Computed values

Within RPBE//r2SCAN+rVV10, the reaction O-H* + O-Ga(OH)2* → (O)2Ga(OH)* + H2O (condensation; following O-H* + GaMe3 → O-GaMe2* + CH4 and then O-GaMe2* + H2O → O-GaMe(OH)* + CH4 and then O-GaMe(OH)* + H2O → O-Ga(OH)2* + CH4; the grafted Ga is bonded to one O and one OH of the surface) on a-SiO$_{2}$ surface with an areal OH density of 4.1 × 10¹⁴ cm⁻² (1.45 nm² supercell) (remark: not checked against measurements; one patch of a glass that a learned potential made) is found to have an activation energy of 0.48 eV, a reverse barrier from the adsorbed products of 0.67 eV and an effective activation barrier E$_{eff}$ (maximum height of any state above any preceding state, desorption included) of 0.78 eV.